Computed values

| compound | space group | functional | result |
|---|---|---|---|
| CsSrBiO3 (cesium strontium bismuth oxide) | P-3m1 | r2SCAN | density 6.26 g/cm³; energy above competing phases -6 meV/atom; cohesive energy 4.19 eV/atom |
| SrNI | C2/m | r2SCAN | net moment 0.07 μB per atom |